formula	symmetry	method	result
CuAuTe2Se2	P2/c	r²SCAN	Im ε_inter at ħω = 0.5 eV 13; Im ε_inter at ħω = 0.75 eV 23; Im ε_inter at ħω = 1 eV 30; Im ε_inter at ħω = 1.25 eV 29; Im ε_inter at ħω = 1.5 eV 23; Im ε_inter at ħω = 2 eV 17
Li8Pb3	R-3m	r²SCAN	Im ε_inter at ħω = 3 eV 20; Im ε_inter at ħω = 5 eV 4.5
CaSnP	P4/nmm	r²SCAN+rVV10	Im ε_inter at ħω = 3 eV 8.8; Im ε_inter at ħω = 5 eV 9.9
CaTcIrSi2	I-4m2	r²SCAN	Im ε_inter at ħω = 0.5 eV 31; Im ε_inter at ħω = 0.75 eV 35; Im ε_inter at ħω = 1 eV 23; Im ε_inter at ħω = 1.25 eV 23; Im ε_inter at ħω = 1.5 eV 21; Im ε_inter at ħω = 2 eV 15
Mg4Ag5Ga2	P2/m	r²SCAN	Im ε_inter at ħω = 3 eV 6.9; Im ε_inter at ħω = 5 eV 2.5
Mo5NiRh6	Immm	r²SCAN	Im ε_inter at ħω = 0.5 eV 144; Im ε_inter at ħω = 0.75 eV 101; Im ε_inter at ħω = 1 eV 78; Im ε_inter at ħω = 1.25 eV 72; Im ε_inter at ħω = 1.5 eV 62; Im ε_inter at ħω = 2 eV 44
BaCuP	P63/mmc	r²SCAN	Im ε_inter at ħω = 0.5 eV 0.45; Im ε_inter at ħω = 0.75 eV 0.13; Im ε_inter at ħω = 1 eV 1.3; Im ε_inter at ħω = 1.25 eV 2.3; Im ε_inter at ħω = 1.5 eV 3.3; Im ε_inter at ħω = 2 eV 12
LaMnNiSi2	I-4m2	r²SCAN	Im ε_inter at ħω = 3 eV 13; Im ε_inter at ħω = 5 eV 9.4